First-principles data

In3GaO6 [Ia-3, No. 206], vacancy-mediated O self-diffusion, ion charge: -2, path: the easiest by HSE06 on a learned potential's paths => E_mig 0.92 eV
WS2, Co(i) migration, bulk 2H, 1+ charge state, unpaired electrons: 2 by HSE06 (remark: In earlier runs, with structures that HSE06 relaxed itself, its barrier was 0.54 eV, so r2SCAN's may not suit this or the later methods; this method missed its lab check) => (0 0 1) in-plane migration barrier 0.40 eV
HfO2, Fe(i) migration, polar orthorhombic, 3+ charge state, unpaired electrons: 1 by r²SCAN (remark: If the spin changes on the way, to 5 unpaired electrons, the barrier in r2SCAN could be as low as 2.20 eV; If the spin changes on the way, to 5 unpaired electrons, the barrier in HSE06 could be as low as 2.04 eV; If the spin changes on the way, to 3 unpaired electrons, the barrier in r2SCAN in the smaller cell could be as low as 2.30 eV; this method missed its lab check) => migration energy barrier in the [0 0 1] direction 3.11 eV
SiC [F-43m, No. 216], diffusion of Si-site B via Si vacancies, 3C, neutral charge state, unpaired electrons: 1 by HSE06 => 3D migration barrier 7.63 eV, highest TS energy among impurity hops 6.65 eV
AlAs [F-43m, No. 216], Ar(i) migration, zinc-blende, neutral charge state by HSE06 => 3D migration barrier 1.17 eV
In2O3, Sn migration by the vacancy mechanism, bixbyite, on In's site, paired with a vacancy of In, charge -2 by RPA+ on HSE06's orbitals (remark: r2SCAN's value in the smaller cell, where this and the later corrections are taken, differs from the larger cell's by 0.28 eV; this method missed its lab check) => 3D migration barrier 2.80 eV
BAs, Ar(i) migration, zinc-blende, neutral charge state by RPA+ on HSE06's orbitals (remark: this method missed its lab check) => 3D migration barrier 1.67 eV
ZnSe [F-43m, No. 216], Br(i) migration, zinc-blende, 1- charge state by HSE06 => 3D migration barrier 0.30 eV
GeO2 [P3121, No. 152], Cu(i) migration, α-quartz, 1+ charge state by HSE06 => energy barrier for migration along [0 0 1] 0.15 eV
LaAlO3 [R-3c], Co migration by the interstitial mechanism, rhombohedral, charge 0, unpaired electrons: 1 by HSE06 => 3D migration barrier 1.35 eV
Si, interstitial vanadium diffusion, diamond-cubic, 2+ charge state, unpaired electrons: 3 by r²SCAN => 3D migration barrier 1.59 eV
C, Br(i) migration, diamond-cubic, 1- charge state by CCSD(T) embedded in RPA+ (remark: r2SCAN's barrier changed by +0.36 eV from the smaller supercell to the larger, so it may not be converged in the cell's size; r2SCAN's value in the smaller cell, where this and the later corrections are taken, differs from the larger cell's by 0.38 eV; HSE06's own value at that k-point differs by 0.67 eV from that with the cell's usual sampling, so the defect's levels disperse or its state differs; not checked against measurements) => 3D migration barrier 5.74 eV
InP, interstitial vanadium diffusion, zinc-blende, 3+ charge state, unpaired electrons: 2 by r²SCAN (remark: The program warned of excitonic_instability at the lowest form or on the highest hop, so an electronic state may not be the lowest) => 3D migration barrier 1.23 eV
CsF, vacancy-mediated F self-diffusion, rock-salt, 1+ charge state by CCSD(T) embedded in RPA+ => single-hop diffusion barrier at the shortest hop distance of 4.25 Å 0.52 eV
CdTe [F-43m, No. 216], In(i) migration, zinc-blende, 3+ charge state by r²SCAN (remark: In r2SCAN a form with the displaced host atom further from the guest, or the host further rearranged, lies up to 0.6 eV below the lowest compact form) => 3D migration barrier 0.87 eV
Si3N4, Al(i) migration, β-phase, 3+ charge state by RPA+ on r²SCAN's orbitals (remark: this method missed its lab check) => migration energy barrier in the [0 0 1] direction 0.27 eV
ZnTe, P(i) migration, zinc-blende, 1- charge state by RPA+ on HSE06's orbitals (remark: The final single points moved r2SCAN's barrier by -0.15 eV, so it depends on the k-points, or on which electronic state a run finds; this method missed its lab check) => energy barrier E_mig for migration at least along [1 0 -1] 0.54 eV
TbAsS [Pnma, No. 62], vacancy-mediated S self-diffusion, path: the easiest by r²SCAN on a learned potential's paths => E_mig 1.55 eV
Mg2TiO4 [P4122], O migration by the interstitial mechanism, path: the easiest by r²SCAN on a learned potential's paths => E_mig 0.33 eV
Al2O3, Ga(i) migration, corundum, 3+ charge state by RPA+ on HSE06's orbitals (remark: this method missed its lab check) => 3D migration barrier 2.85 eV
BN [P63/mmc, No. 194], Sn(i) migration, hexagonal, neutral charge state, unpaired electrons: 2 by r²SCAN => energy barrier for migration within the (0 0 1) plane 0.01 eV
Y2RhSi3 [P63/mmc, No. 194], Si(i) migration, path: the easiest by r²SCAN on a learned potential's paths => E_mig 1.17 eV
ZnS, In migration by the interstitial mechanism, zinc-blende, charge +3 by CCSD(T) embedded in RPA+ (remark: In r2SCAN a form with the displaced host atom further from the guest, or the host further rearranged, lies up to 0.3 eV below the lowest compact form; this method missed its lab check) => 3D migration barrier 1.63 eV
Ge [Fd-3m, No. 227], Ca(i) migration, diamond-cubic, 2+ charge state by r²SCAN => 3D migration barrier 1.41 eV
TiO2 [P42/mnm, No. 136], Cr(i) migration, rutile, 3+ charge state, unpaired electrons: 3 by HSE06 (remark: By the program's test, r2SCAN's top is a crossing of two electronic states, and not a smooth saddle) => energy barrier for migration along [0 0 1] 1.63 eV
HfSiO4 [I41/amd], As migration by the interstitial mechanism, zircon-type, charge +3 by HSE06 => 3D migration barrier 1.42 eV
ZnO, He(i) migration, wurtzite, neutral charge state by RPA+ on r²SCAN's orbitals (remark: this method missed its lab check) => migration energy barrier in the [0 0 1] direction 0.98 eV
Sc2O3, Cl(i) migration, bixbyite, 1- charge state by r²SCAN (remark: In r2SCAN a form with the displaced host atom further from the guest, or the host further rearranged, lies up to 0.6 eV below the lowest compact form; this method missed its lab check) => 3D migration barrier 1.77 eV
α-Bi2O3, vacancy-mediated O self-diffusion, ion charge: -2, path: the easiest by HSE06 on a learned potential's paths => E_mig 0.90 eV
GaSb, Ni(i) migration, zinc-blende, neutral charge state by RPA+ on HSE06's orbitals => 3D migration barrier 0.42 eV
MgO [Fm-3m, No. 225], B(i) migration, rock-salt, 1- charge state, unpaired electrons: 2 by r²SCAN => 3D migration barrier 3.04 eV
ZrO2, H migration by the interstitial mechanism, tetragonal, charge -1 by CCSD(T) embedded in RPA+ (remark: this method missed its lab check) => 3D migration barrier 1.23 eV